* bare W(110) substrate, ordered monolayer of the thiol C2H6S (R-SH → RS* + ½ H2, R = ethyl), 1-molecule cell, 4.72 molecules/nm²: optB88-vdW on rev-vdW-DF2 geometries (remark: this kind of calculation missed its lab check; such changes were mostly too negative; noisy by about 0.05 eV) change in work function on coating -2.07 eV
* gaseous ZrOI, name: iodooxozirconium: r2SCAN-D4//ωB97X-D3(BJ) (remark: not checked against measurements; probably a little low, as the bonds to iodine come out too short) vertical electron affinity 1.42 eV, anion vertical detachment energy 1.55 eV